Computed values

Task: estimate the DFT-LDA result for InCdCrBr₆ (indium cadmium chromium bromide) (P312, no. 149).
Answer: electron effective mass m* 0.90 m_e

Q: What does r²SCAN give for 2H-barium nickel trioxide (+2% biaxial strain in the (11-20) plane)?
A: The calculated E_gap is 1.5 eV.